First-principles data

According to r2SCAN, InGaAl2 (space group Pm) (remark: doubtful: the cell and its end members may not have kept one structure) has an energy of mixing from GaAl and InAl in the Pm structure of 31.76 meV/atom.